DFT results

formula, symmetry, method, remark, formation energy per atom [eV atom⁻¹]
Al2 Ga2 N1 P3, No. 8, LDA, doubtful: it includes the strain energy of another functional's geometry, -0.60